We ran DD-PBE0 on HSE06 geometries on a complex of the nitrogen vacancy and a zinc-for-aluminum substitution in w-aluminium nitride (charge -1, spin 1/2, about Cs symmetry, nucleus: Al with 4 N at 1.87 to 1.90 Å, 5.9 Å from the atom with the most spin, mean of 2 alike) and found that its quadrupole coupling eQVzz/h of ²⁷Al is 2.57 MHz and its net spin on the atom (in its Voronoi cell) is 0.007 electrons.
When Ca on Al's site next to Ga on Al's site in α-Al2O3 in R-3c (charge 0, spin 1/2, about C1 symmetry, nucleus: Al with 6 O at 1.81 to 2.03 Å, 2.0 Å from the atom with the most spin) is calculated with DD-PBE0 on HSE06 geometries, the quadrupole coupling eQVzz/h of ²⁷Al is 4.98 MHz and the net spin on the atom (in its Voronoi cell) is -0.008 electrons.